DFT results

HfSiO4 (space group I41/amd), Ti on Hf's site next to a vacancy of Hf, charge -2, atom: Ti with 7 O at 1.83 to 2.16 Å, part of the defect / DFT-r2SCAN / Bader charge of Ti (ground state) 2.37 e
rutile (titanium(IV) oxide), V_O–H_i center, charge +1, atom: Ti with 5 O at 1.87 to 1.94 Å and 1 H at 2.11 Å, 2.1 Å from the defect / DFT-r2SCAN (remark: the H fills the vacancy) / Bader charge of Ti (ground state) 2.28 e / change in the Bader charge of Ti (from the perfect crystal) -0.06 e
bare TiN(100) surface, surface Ti atom (bonded to 5 N, and to O of the adsorbate; 0.1 Å below the adsorbate-free surface's top heavy atom) beside intact adsorbed COS, at a coverage of 0.86/nm² / r2SCAN on r2SCAN+rVV10 geometries / Bader charge of Ti (ground state) 1.91 e / Bader charge of Ti (with the core hole, counting its charge) 1.53 e
MIM structure with a monoclinic HfO2(010) dielectric, TiN(001) electrodes and 7.5 × 10¹⁴ cm⁻² of excess O, Ti atom (bonded to 5 N at 2.06 to 2.14 Å and 1 O at 2.10 Å; bonded to the added O; 2.3 Å into the electrode from the electrode's outer plane) at interstitial O (0.3 Å into the electrode from the electrode's outer plane) in a stack / DFT-r2SCAN (remark: one small model of the interface; includes a wider rearrangement of the stack; atoms move off their sites) / Bader charge of Ti (ground state) 1.96 e
MoC (space group P-6m2), Ti migration by the vacancy mechanism, on Mo's site, paired with a vacancy of Mo / DFT-r2SCAN / Bader charge of Ti (in the lowest state) 1.68 e / magnetic moment of Ti (in the lowest state) 0 μB / relaxation volume (in the lowest state) -1.7 Å³ / shortest Ti-C distance (in the lowest state) 2.18 Å / shortest Ti-Mo distance (in the lowest state) 2.80 Å
clean C54-TiSi2(001), surface Ti atom (bonded to 8 Si, and to F of the adsorbate; level with the adsorbate-free surface's top heavy atom) beside intact adsorbed CF3, at a coverage of 0.64/nm² / r2SCAN on r2SCAN+rVV10 geometries (remark: the thin slab distorts; the surface is metastable, as it has a lower form) / Bader charge of Ti (ground state) 1.29 e / Bader charge of Ti (with the core hole, counting its charge) 0.90 e
Au (gold) (space group Fm-3m, #225), titanium diffusing by the vacancy mechanism, substituting for Au, as a complex with a vacant Au site / DFT-r2SCAN / Bader charge of Ti (at the transition state) 1.53 e / magnetic moment of Ti (at the transition state) 1.23 μB / relaxation volume (at the transition state) -4.2 Å³ / shortest Ti-Au distance (at the transition state) 2.65 Å
beta-gallium sesquioxide (space group C2/m, #12), Ti_Ga–Zn_Ga center, charge 0, on the Ga site with 6 O at 1.94 to 2.07 Å, atom: Ti with 6 O at 1.82 to 2.15 Å, part of the defect / DFT-r2SCAN / Bader charge of Ti (ground state) 2.34 e
tetragonal strontium titanium trioxide (space group I4/mcm, #140), Cr_Ti, in the q = +2 charge state / DFT-r2SCAN (remark: metastable, as the same atoms form a lower defect) / Bader charge of Ti (mean over 2 atoms 3.9 Å from the defect's centre) 2.27 e / Bader charge of O (one atom 4.2 Å from the defect's centre) -1.28 e / Bader charge of O (one atom 4.3 Å from the defect's centre) -1.28 e / Bader charge of O (one atom 4.4 Å from the defect's centre) -1.29 e
Re (rhenium) (space group P6_3/mmc, #194), Ti substituting for Re at the I2 intrinsic stacking fault on (0001) / DFT-r2SCAN / Bader charge of Ti (on the site nearest the fault plane) 1.42 e / distance from Ti to its nearest atom (on the site nearest the fault plane) 2.763 Å / Bader charge of Ti (far from the fault) 1.42 e / distance from Ti to its nearest atom (far from the fault) 2.776 Å / relaxation volume (far from the fault) 1.8 Å³
IrO2 (iridium(IV) oxide) (space group P4_2/mnm, #136), Ti_i / DFT-r2SCAN / Bader charge of Ti 1.95 e / magnetic moment of Ti 0 μB / relaxation volume 12.2 Å³ / shortest Ti-O distance 1.94 Å / shortest Ti-Ir distance 2.45 Å